DFT results

| formula | space group | case | theory | remark | result | measured |
|---|---|---|---|---|---|---|
| CaGaGeH | P3m1, #156 | - | DFT-r2SCAN | - | lowest ω_opt(Γ) (< 0 if imaginary) 143.1 cm⁻¹ | - |
| RbSr3AsSe2 | P4/mmm, #123 | - | r2SCAN+rVV10 | doubtful: it includes the strain energy of another functional's geometry | heat of formation -1.52 eV/atom | - |
| 4H-ZnS | P6_3mc, #186 | - | PBEsol+U | - | hole eff. mass (directional harmonic avg.) 0.400 m0 | ZnS (phase not stated): hole mass 0.57 m_e (average weighted mass) |
| Al2Pt | I4/mcm, #140 | in the unit cell of Al2Cu | DFT (LDA) | - | average DOS within approximately ±0.4 eV of the Fermi level 0.309 states/eV per atom | - |